r2SCAN meta-GGA gives substitutional Ru on the Ir site (Ru_Ir) in tetragonal Al2Co2RhIrMn2 (space group P-4m2, #115) (1 out of 4) a DOS near E_F (about ±0.4 eV) of 0.732 states/eV per atom, a spin polarisation near the Fermi level of 26.38 %, a total spin moment per cell of 33.03 μ_B and a maximum spin magnetic moment on a single atom of 3.284 μ_B.

r2SCAN+D4 gives AlB2-type uranium diboride a DOS near E_F (about ±0.4 eV) of 0.920 states/eV per atom.

DFT (PBEsol) gives triclinic PtNb5 (space group P-1, #2) a DOS near E_F (about ±0.4 eV) of 0.820 states/eV per atom, an isotropic shear modulus μ (Hill approximation) of 65.70 GPa, an isotropic Young's modulus in the Voigt–Reuss–Hill (VRH) scheme of 178.2 GPa, a Poisson's ratio (Voigt–Reuss–Hill average) of 0.356, an isotropic aggregate V_P of 5.244 km s⁻¹ and a transverse elastic wave velocity in the polycrystal of 2.479 km s⁻¹.

BEEF-vdW gives orthorhombic NiCo5Mn6 (space group Immm, #71) a DOS near E_F (about ±0.4 eV) of 0.834 states/eV per atom, a spin polarisation near the Fermi level of 67.83 % and a maximum spin magnetic moment on a single atom of 3.036 μ_B.

OFR2 predicts that tetragonal Pd2AgScIn2 (space group I4mm, #107) has a DOS near E_F (about ±0.4 eV) of 0.341 states/eV per atom.

LDA (VWN) gives tetragonal Al4CoMn3 (space group P4/mmm, #123) a DOS near E_F (about ±0.4 eV) of 0.577 states/eV per atom, a spin polarisation near the Fermi level of -29.84 % and a maximum spin magnetic moment on a single atom of 2.349 μ_B.

DFT (PBEsol) gives neutral He at an interstitial site (He_i) in monoclinic AgRuO4 (space group C2/c, #15) (cell size N_atoms = 24) a DOS near E_F (about ±0.4 eV) of 0.490 states/eV per atom.

DFT-LDA predicts that tetragonal Al5ZrSc2 (space group I4/mmm, #139) has a DOS near E_F (about ±0.4 eV) of 0.520 states/eV per atom.

DFT (PBEsol) gives zinc-blende iron mononitride a DOS near E_F (about ±0.4 eV) of 0.697 states/eV per atom.

r2SCAN+rVV10 gives Ni9Zn2Sb (space group P4/mmm) a DOS near E_F (about ±0.4 eV) of 0.744 states/eV per atom, a spin polarisation near the Fermi level of -46.58 % and a maximum spin magnetic moment on a single atom of 0.546 μ_B.

DFT (PBEsol) predicts that substitutional Ge on the C site (Ge_C) in trigonal Hf6C (space group P-31m, #162) (1 out of 4) has a DOS near E_F (about ±0.4 eV) of 0.859 states/eV per atom.

DFT (PBEsol) predicts that the neutral Sr self-interstitial (Sr_i) in tetragonal Al7Sr2Si (space group P-4m2, #115) (cell size N_atoms = 40) has a DOS near E_F (about ±0.4 eV) of 0.364 states/eV per atom.

rSCAN predicts that Hf3Zr3CoIn2 (space group P-62m) has a DOS near E_F (about ±0.4 eV) of 0.971 states/eV per atom.

BLYP predicts that monoclinic AlIn2 (space group C2/c, #15) (remark: doubtful) has a DOS near E_F (about ±0.4 eV) of 0.406 states/eV per atom.

BEEF-vdW gives hexagonal Rh3PrB2 (space group P6/mmm, #191) a DOS near E_F (about ±0.4 eV) of 1.060 states/eV per atom, a spin polarisation near the Fermi level of 59.42 % and a maximum spin magnetic moment on a single atom of 2.011 μ_B.

TM predicts that tetragonal Ti8N4O (space group P-4m2, #115) has a DOS near E_F (about ±0.4 eV) of 0.601 states/eV per atom.

BEEF-vdW predicts that Ca4CoNiO6 (space group C2/m) has a DOS near E_F (about ±0.4 eV) of 0.340 states/eV per atom, a spin polarisation near the Fermi level of -57.63 % and a maximum spin magnetic moment on a single atom of 1.122 μ_B.

WC predicts that substitutional Co on the Ni site (Co_Ni) in cubic GaNi4Sc (space group F-43m, #216) (1 out of 16) has a DOS near E_F (about ±0.4 eV) of 0.809 states/eV per atom.

r2SCAN meta-GGA predicts that 6R-tantalum disulphide has a DOS near E_F (about ±0.4 eV) of 0.503 states/eV per atom.

Measurements on UPS (P4/nmm) find an ordered moment of 1.6 μB (ZrSiS type, for U). DFT (PBEsol) gives tetragonal UPS (space group P4/nmm, #129) a DOS near E_F (about ±0.4 eV) of 1.578 states/eV per atom, a spin polarisation near the Fermi level of 59.04 % and a maximum spin magnetic moment on a single atom of 1.619 μ_B.

MS0 gives neutral C at an interstitial site (C_i) in tetragonal Ga2Nb5Sb (space group I4/mcm, #140) (cell size N_atoms = 32) a DOS near E_F (about ±0.4 eV) of 0.369 states/eV per atom.

r2SCAN meta-GGA predicts that orthorhombic ordered RhMo0.5W0.5O5 (space group Pmm2, #25) has a DOS near E_F (about ±0.4 eV) of 0.279 states/eV per atom, a spin polarisation near the Fermi level of 16.02 % and a maximum spin magnetic moment on a single atom of 0.318 μ_B.

DFT-LDA gives substitutional Ag on the Au site (Ag_Au) in hexagonal Cu2Au (space group P6_3/mmc, #194) (25% Ag-doped) a DOS near E_F (about ±0.4 eV) of 0.295 states/eV per atom.

r2SCAN+rVV10 predicts that Cd2SnPbAs2Sb2 (space group P1) has a DOS near E_F (about ±0.4 eV) of 0.091 states/eV per atom.